According to LDA, orthorhombic Nb3MoRu2(100) surface (Cmmm, orthorhombic) (8.9 Å film) has a WF of 4.40 eV.